Bi2Sb (R-3m): calculated and measured properties

Density: calculated: r2SCAN+rVV10 8.57 g/cm³; rev-vdW-DF2 8.38 g/cm³ | measured: 8.886 g/cm³ (287.15 K, specific gravity of Bi-Sb alloy)